Calculated properties

crystal; space group; system; theory; remark; result
Hf1 Mo2 N2 Ti1; #6; neutral Hf_i, 24-atom supercell, elemental reference states; r2SCAN+SOC; doubtful: it includes the strain energy of another functional's geometry; formation energy E_f 7.21 eV
Ag1 Au2 Bi2 Fr1 K2; #12; -; PBEsol; doubtful; reciprocal of the direction-averaged inverse hole effective mass 0.255 m₀
cobalt diselenide (CoSe2); -; slab cut parallel to the (001) plane, about 10 Å thick, with tellurium in place of the outermost selenium; HSE06; -; calculated electronic band gap 0.00 eV
Pb4 S3 Se2 Sn1; #44; -; HSE06; -; "unit-cell parameter a 4.251 angstrom; b 6.035 angstrom; lattice parameter c 21.30 angstrom; theoretical density 7.301 g cm⁻³; average nearest-neighbour interatomic distance 2.969 angstrom; shortest interatomic distance 2.890 angstrom"